First-principles data

| Compound | Space group | Case | Functional | Remark | Conductance in the ballistic limit [G₀] | Sharvin conductance per unit area [×10¹⁵ S/m²] | (G_bal/A)/(G_bal/A)_bulk | Conductivity relative to bulk at the same constant relaxation time |
|---|---|---|---|---|---|---|---|---|
| PtAl | P213 | free-standing 0.48 nm diameter [100] nanowire, 6 atoms per repeat, as Al3Pt3, 300 K, current along the wire | RPBE on rescaled r2SCAN geometries | not checked against measurements; partly reconstructed from the ideal cut | 3.00 | 1.27 | 5.47 | 9.43 |